First-principles data

| Crystal | Case | Method | Remark | Result |
|---|---|---|---|---|
| Mg on the Sc sublattice at the Σ5 (210)[001] symmetric tilt GB of Cu3Au-type Al₃Sc | one solute atom per 1.12 nm² | GGA-PBEsol | not checked against measurements | segregation energy from a substitutional site in bulk Al3Sc (negative if bound) (most stable site) -0.52 eV |
| S substituting for Sc at the coincidence interface of Al₃Sc(111) with N-terminated TiN(111) | substituting on the most compressed Sc site, one solute atom per 0.87 nm², matched at 1:4 surface cells, rotated by 0°, TiN strained by -3.4% and -3.4% | r²SCAN | not checked against measurements; an idealized interface, with no sites tried inside the TiN; the solute relaxes over 1 Å off that site | segregation energy from a substitutional site in bulk Al3Sc (negative if bound) -0.33 eV |
| Si replacing Al at the coincidence heterointerface of Al₃Sc(111) and the Ta-terminated (0001) face of WC-prototype TaN | one solute atom per 0.87 nm², matched at 1:4 surface cells, rotated by 0°, TaN strained by -1.6% and -1.6% | RPBE | not checked against measurements; an idealized interface, with no sites tried inside the TaN | segregation energy from a substitutional site in bulk Al3Sc (negative if bound) (most stable site) -0.28 eV |